Simulation summary

| Formula | Space group | System | Functional | Result |
|---|---|---|---|---|
| Sc3ZrIr4 | #166 | iridium-193 Mössbauer spectra | r2SCAN | mean isomer shift δ with respect to metallic iridium 1.29 mm/s |
| TiIr6Zn5 | #65 | - | r2SCAN | density of states at the Fermi level with spin-orbit coupling 0.39 per eV per atom; cohesive energy per atom with spin-orbit coupling (SOC) 4.58 eV/atom |